First-principles data

At the HSE06 on r2SCAN+rVV10 geometries level, the antipolar Pbca phase of HfO₂ with Ga and Nb substituted on 12.5% and 12.5% of the cation sites, respectively (unstressed, disorder represented by a single Hf₂₄Ga₄Nb₄O₆₄ quasirandom cell) (remark: not checked against measurements) shows an E_HOMO − E_HOMO(polar Pca2_1 phase), anion-aligned of -0.11 eV and a CBM position referenced to the CBM of the polar Pca21 phase, using anion alignment of -0.12 eV.
At the ωB97M-V/C-PCM//B3LYP-D4 level, the reaction in water in which HO₂⁻ oxidizes the Si-H bond of Si(SiH₃)(SnH₃)(OH)-H (a molecular model of SiGeSn) (3 extra explicit H2O, [etchant] = 1 M, multistep oxidation pathway) (remark: this method missed its lab check; the change with temperature is unreliable; probably too high, as this functional overestimates saddles with a long O-O bond) shows a log10 of the per-bond transition state theory rate in s⁻¹ at 80 °C in 1 M etchant of 1.4.
At the r2SCAN meta-GGA level, an O atom (bonded to 2 In, 1 Ga and 1 Zn; 3.73 Å from the defect) at interstitial H (charge -1; as H on metal; nearest metals Zn at 1.6 Å, Zn at 1.8 Å, In at 2.7 Å, In at 2.7 Å and Zn at 3.2 Å) in amorphous form of InGaZnO₄ (remark: such values missed their lab check; a learned potential made the glass; usually not the lowest form at this charge; includes a lasting rearrangement of the glass) shows a ¹⁷O C_Q of 2.92 MHz and an asymmetry parameter of the nuclear quadrupole interaction of 0.68.
At the r2SCAN meta-GGA level, Te at the Σ9 (221)[1-10] symmetric tilt grain boundary in fcc Ag (one solute atom per 0.76 nm²) (remark: only its sign was checked against measurements) shows a free-surface minus interface segregation energy per solute atom (Rice-Wang, negative = embrittling), with the most stable site on either fracture surface of -1.36 eV and a ΔW_sep per unit area with the solute on its preferred fracture surface, at the most stable site of -0.29 J m-2.
According to HSE06 on r2SCAN geometries, an O atom (bonded to 1 Ga and 3 Zn; 3.48 Å from the defect) at interstitial H (charge +1; as a hydroxyl; nearest metals Ga at 2.4 Å, Zn at 2.4 Å, Ga at 2.6 Å, In at 2.9 Å and Ga at 3.1 Å) in amorphous In-Ga-Zn-O (In:Ga:Zn = 1:3:6) (remark: such values missed their lab check; a learned potential made the glass) has a ¹⁷O C_Q of -2.03 MHz.
According to DFT (PBEsol), polar orthorhombic (Pca21) ZrO2 with Y on 3.12% of the cation sites and V on 3.12% of the cation sites (stress-free, one quasi-random Zr30YVO64 cell) (remark: not checked against measurements) has a unit-cell parameter a of 5.276 angstrom, a lattice constant b of 5.051 angstrom and a c-axis lattice parameter of 5.076 angstrom.
According to ωB97M-V//r2SCAN+rVV10, the reaction O-H* + Si(nPr)Cl3 → O-Si(nPr)Cl2* + HCl (first ligand exchange) on a-SiO₂ surface, OH coverage 4.1 nm⁻² (1.45 nm² supercell) (remark: not checked against measurements; one patch of a glass that a learned potential made) has a ΔE_ads before reaction (negative if bound) of -0.88 eV, a ΔE_rxn from the separated reactants to the separated products of -0.43 eV, an overall reaction energy at the best site found, separated reactants to separated products of -0.76 eV, a reaction energy ΔE, separated reactants → adsorbed products (before desorption) of -0.70 eV and an energy cost of desorbing the gaseous product from the surface of 0.27 eV.
At the PBE0-D4//rev-vdW-DF2 level, solid Ru(C9H11O)(C5H5) (C9H11O has SMILES CCCC([O-])=C1C=CC=C1) (molecular crystal, space group P212121, 4 formula units per primitive cell, hypothetical packing copied from the Fe analogue) (remark: the same calculation in rev-vdW-DF2 missed its lab check on differences between like compounds) shows a ΔE_sub (static, no vibrations) of 102.1 kJ/mol, an enthalpy of sublimation at 298 K, estimated as the static sublimation energy minus 2RT of 97.1 kJ/mol and a D4 dispersion correction to the static sublimation energy of 105.8 kJ/mol.